With r²SCAN+rVV10, we obtain for SiH4 adsorbed on fluorinated monoclinic ZrO2(-111), with 18.0 F per nm² (coverage 0.75 per nm², intact) (remark: the surface is metastable, as it has a lower form) a substrate deformation energy E_def,sub of 0.08 eV, an adsorbate deformation energy of 0.02 eV, an interaction energy of the deformed adsorbate and surface of -0.41 eV, a nonlocal dispersion contribution to the adsorption energy of -0.19 eV, a change in zero-point vibrational energy on adsorption of 0.06 eV and a largest harmonic wavenumber of the adsorbed species of 2274 cm-1.

With r²SCAN+rVV10, we obtain for CO adsorbate on a bare m-HfO2(-111) slab (associative (non-dissociative) adsorption at 0.76 nm⁻²) a substrate deformation energy E_def,sub of 0.05 eV, an adsorbate deformation energy of 0.00 eV, an interaction energy of the deformed adsorbate and surface of -0.67 eV, a nonlocal dispersion contribution to the adsorption energy of -0.13 eV, a change in zero-point vibrational energy on adsorption of 0.05 eV and a largest harmonic wavenumber of the adsorbed species of 2228 cm-1.

With r²SCAN+rVV10, we obtain for MeCHO adsorbed on Si(100)-(2×1), with one OH and one H on each dimer, and every OH on the same side of the row (associative (non-dissociative) adsorption at 0.85 nm⁻²) (remark: at best metastable, as a reacted form is lower in r2SCAN+rVV10) a substrate deformation energy E_def,sub of 0.08 eV, an adsorbate deformation energy of 0.01 eV, an interaction energy of the deformed adsorbate and surface of -0.69 eV and a nonlocal dispersion contribution to the adsorption energy of -0.17 eV.

Calculations on Sr(C5Me5)2 adsorbed on α-cristobalite SiO2(101) with 4.9 single silanols per nm² (associative (non-dissociative) adsorption at 0.61 nm⁻²) with r²SCAN+rVV10 (remark: at best metastable, as a reacted form is lower in r2SCAN+rVV10) yield a substrate deformation energy E_def,sub of 0.43 eV, an adsorbate deformation energy of 0.64 eV, an interaction energy of the deformed adsorbate and surface of -2.45 eV and a nonlocal dispersion contribution to the adsorption energy of -0.79 eV.

Calculations on C2H2 adsorbed on a bare anatase TiO2(101) slab (associative (non-dissociative) adsorption at 0.86 nm⁻²) with r²SCAN+rVV10 yield a substrate deformation energy E_def,sub of 0.08 eV, an adsorbate deformation energy of 0.00 eV, an interaction energy of the deformed adsorbate and surface of -0.67 eV, a nonlocal dispersion contribution to the adsorption energy of -0.17 eV, a change in zero-point vibrational energy on adsorption of 0.04 eV and a largest harmonic wavenumber of the adsorbed species of 3476 cm-1.

Calculations on SiF2 on NH-covered TiN(111) (θ = 1 ML NH, next-layer N sites) (associative (non-dissociative) adsorption at 1.08 nm⁻²) with r²SCAN+rVV10 (remark: an idealized termination) yield a substrate deformation energy E_def,sub of 3.10 eV, an adsorbate deformation energy of 0.01 eV, an interaction energy of the deformed adsorbate and surface of -5.75 eV, a nonlocal dispersion contribution to the adsorption energy of -0.25 eV, a change in zero-point vibrational energy on adsorption of 0.11 eV and a largest harmonic wavenumber of the adsorbed species of 913 cm-1.

Calculations on CHF3 adsorbed on bare Ge(100), with buckled dimers (p(2×2)) (coverage 0.78 per nm², intact) with r²SCAN+rVV10 yield a substrate deformation energy E_def,sub of 0.00 eV, an adsorbate deformation energy of 0.00 eV, an interaction energy of the deformed adsorbate and surface of -0.27 eV, a nonlocal dispersion contribution to the adsorption energy of -0.15 eV, a change in zero-point vibrational energy on adsorption of 0.01 eV and a largest harmonic wavenumber of the adsorbed species of 3114 cm-1.

Calculations on SiBr4 on an a-Al2O3 surface with an OH density of 7.2 nm⁻² (associative (non-dissociative) adsorption at 0.90 nm⁻²) with r²SCAN+rVV10 (remark: one small patch, and a learned potential made the glass; the surface is metastable, as it has a lower form; at best metastable, as a reacted form is lower in r2SCAN+rVV10) yield a substrate deformation energy E_def,sub of 0.94 eV, an adsorbate deformation energy of 2.32 eV, an interaction energy of the deformed adsorbate and surface of -4.23 eV, a nonlocal dispersion contribution to the adsorption energy of -0.46 eV, a change in zero-point vibrational energy on adsorption of 0.01 eV and a largest harmonic wavenumber of the adsorbed species of 773 cm-1.

Calculations on Hf(OEt)4 adsorbed on 4H-SiC(0001), with one OH on each top Si atom (associative (non-dissociative) adsorption at 0.56 nm⁻²) with r²SCAN+rVV10 (remark: an idealized termination; at best metastable, as a reacted form is lower in r2SCAN+rVV10) yield a substrate deformation energy E_def,sub of 1.21 eV, an adsorbate deformation energy of 1.50 eV, an interaction energy of the deformed adsorbate and surface of -4.09 eV and a nonlocal dispersion contribution to the adsorption energy of -0.82 eV.

Calculations on hexafluoroacetylacetone (enol) adsorbed on bare Co(0001) (coverage 0.68 per nm², intact) with r²SCAN+rVV10 yield a substrate deformation energy E_def,sub of 0.28 eV, an adsorbate deformation energy of 2.61 eV, an interaction energy of the deformed adsorbate and surface of -4.79 eV and a nonlocal dispersion contribution to the adsorption energy of -0.84 eV.

With r²SCAN+rVV10, we obtain for atomic oxygen adsorbate on unpassivated GaAs(110) (adsorbate loading of 0.74 per nm²) (remark: a bond of the surface opens) a substrate deformation energy E_def,sub of 0.98 eV, an interaction energy of the deformed adsorbate and surface of -5.36 eV, a nonlocal dispersion contribution to the adsorption energy of -0.07 eV, a change in zero-point vibrational energy on adsorption of 0.08 eV and a largest harmonic wavenumber of the adsorbed species of 722 cm-1.

Calculations on PH3 on a distorted clean cubic TaN(100) surface (associative (non-dissociative) adsorption at 0.65 nm⁻²) with r²SCAN+rVV10 (remark: the thin slab distorts; the surface is metastable, as it has a lower form) yield a substrate deformation energy E_def,sub of 0.16 eV, an adsorbate deformation energy of 0.06 eV, an interaction energy of the deformed adsorbate and surface of -1.22 eV, a nonlocal dispersion contribution to the adsorption energy of -0.24 eV, a change in zero-point vibrational energy on adsorption of 0.07 eV and a largest harmonic wavenumber of the adsorbed species of 2415 cm-1.

Calculations on adsorbed C2H4 on the Si0.5Ge0.5(100)-2×1 surface with singly H-terminated dimers (one H per dimer atom) (associative (non-dissociative) adsorption at 0.82 nm⁻²) with r²SCAN+rVV10 (remark: one random arrangement of the alloy; at best metastable, as a reacted form is lower in r2SCAN+rVV10) yield a substrate deformation energy E_def,sub of 0.00 eV, an adsorbate deformation energy of 0.00 eV, an interaction energy of the deformed adsorbate and surface of -0.17 eV, a nonlocal dispersion contribution to the adsorption energy of -0.13 eV, a change in zero-point vibrational energy on adsorption of 0.02 eV and a largest harmonic wavenumber of the adsorbed species of 3215 cm-1.

With r²SCAN+rVV10, we obtain for the BCl3 + bare wurtzite ZnO(10-10) system (associative (non-dissociative) adsorption at 0.75 nm⁻²) (remark: at best metastable, as a reacted form is lower in r2SCAN+rVV10) a substrate deformation energy E_def,sub of 1.02 eV, an adsorbate deformation energy of 2.27 eV, an interaction energy of the deformed adsorbate and surface of -5.92 eV, a nonlocal dispersion contribution to the adsorption energy of -0.39 eV, a change in zero-point vibrational energy on adsorption of 0.03 eV and a largest harmonic wavenumber of the adsorbed species of 1054 cm-1.

With r²SCAN+rVV10, we obtain for RuCp2 adsorbed on bare Ni(111) (coverage 1.20 per nm², intact) (remark: at best metastable, as a reacted form is lower in r2SCAN+rVV10) a substrate deformation energy E_def,sub of 0.03 eV, an adsorbate deformation energy of 0.01 eV, an interaction energy of the deformed adsorbate and surface of -0.93 eV and a nonlocal dispersion contribution to the adsorption energy of -0.60 eV.

Calculations on H2O adsorbed on bare GaSb(110) (coverage 0.63 per nm², intact) with r²SCAN+rVV10 yield a substrate deformation energy E_def,sub of 0.12 eV, an adsorbate deformation energy of 0.01 eV, an interaction energy of the deformed adsorbate and surface of -0.96 eV, a nonlocal dispersion contribution to the adsorption energy of -0.11 eV, a change in zero-point vibrational energy on adsorption of 0.09 eV and a largest harmonic wavenumber of the adsorbed species of 3622 cm-1.

With r²SCAN+rVV10, we obtain for AlN(0001) with NH2 on three of every four top Al atoms and NH3 on the fourth, with adsorbed B2H6 (associative (non-dissociative) adsorption at 1.00 nm⁻²) (remark: the slab has an unscreened polarization field) a substrate deformation energy E_def,sub of 0.01 eV, an adsorbate deformation energy of 0.00 eV, an interaction energy of the deformed adsorbate and surface of -0.28 eV and a nonlocal dispersion contribution to the adsorption energy of -0.16 eV.

With r²SCAN+rVV10, we obtain for SiCl4 adsorbed on bare bixbyite In2O3(111) (coverage 0.56 per nm², intact) (remark: at best metastable, as a reacted form is lower in r2SCAN+rVV10) a substrate deformation energy E_def,sub of 0.01 eV, an adsorbate deformation energy of 0.01 eV, an interaction energy of the deformed adsorbate and surface of -0.75 eV, a nonlocal dispersion contribution to the adsorption energy of -0.40 eV, a change in zero-point vibrational energy on adsorption of 0.01 eV and a largest harmonic wavenumber of the adsorbed species of 625 cm-1.

Calculations on atomic Cl adsorbed on diamond(100)-(2×1), with one H on each dimer atom (adsorbate loading of 0.99 per nm²) with r²SCAN+rVV10 (remark: the gap nearly closes, so it's sensitive to the cell and method) yield a substrate deformation energy E_def,sub of 0.05 eV, an interaction energy of the deformed adsorbate and surface of -0.99 eV, a nonlocal dispersion contribution to the adsorption energy of -0.11 eV, a change in zero-point vibrational energy on adsorption of 0.01 eV and a largest harmonic wavenumber of the adsorbed species of 121 cm-1.

With r²SCAN+rVV10, we obtain for SiBr4 on the bare CoSi2(111) surface, terminated by a complete Si-Co-Si trilayer (associative (non-dissociative) adsorption at 0.91 nm⁻²) (remark: at best metastable, as a reacted form is lower in r2SCAN+rVV10) a substrate deformation energy E_def,sub of 0.00 eV, an adsorbate deformation energy of 0.00 eV, an interaction energy of the deformed adsorbate and surface of -0.51 eV, a nonlocal dispersion contribution to the adsorption energy of -0.38 eV, a change in zero-point vibrational energy on adsorption of 0.00 eV and a largest harmonic wavenumber of the adsorbed species of 490 cm-1.

With r²SCAN+rVV10, we obtain for tricarbonyl(2,3-dimethylbutadiene)ruthenium adsorbed on W(110), with half a layer of O in threefold hollows (2×1) (coverage 0.88 per nm², intact) (remark: at best metastable, as a reacted form is lower in r2SCAN+rVV10) a substrate deformation energy E_def,sub of 0.64 eV, an adsorbate deformation energy of 4.21 eV, an interaction energy of the deformed adsorbate and surface of -6.66 eV and a nonlocal dispersion contribution to the adsorption energy of -1.16 eV.

Calculations on SO2 on clean Ir(111) (associative (non-dissociative) adsorption at 0.98 nm⁻²) with r²SCAN+rVV10 yield a substrate deformation energy E_def,sub of 0.21 eV, an adsorbate deformation energy of 0.30 eV, an interaction energy of the deformed adsorbate and surface of -2.58 eV, a nonlocal dispersion contribution to the adsorption energy of -0.33 eV, a change in zero-point vibrational energy on adsorption of 0.06 eV and a largest harmonic wavenumber of the adsorbed species of 1249 cm-1.

With r²SCAN+rVV10, we obtain for ZnEt2 adsorbed on bare bixbyite Y2O3(111) (associative (non-dissociative) adsorption at 0.52 nm⁻²) a substrate deformation energy E_def,sub of 0.22 eV, an adsorbate deformation energy of 0.52 eV, an interaction energy of the deformed adsorbate and surface of -2.64 eV and a nonlocal dispersion contribution to the adsorption energy of -0.52 eV.

Calculations on ZnMe2 adsorbed on β-Si3N4(0001) with 6.0 NH2 and 6.0 NH per nm² (associative (non-dissociative) adsorption at 0.67 nm⁻²) with r²SCAN+rVV10 yield a substrate deformation energy E_def,sub of 0.25 eV, an adsorbate deformation energy of 0.31 eV, an interaction energy of the deformed adsorbate and surface of -1.18 eV and a nonlocal dispersion contribution to the adsorption energy of -0.26 eV.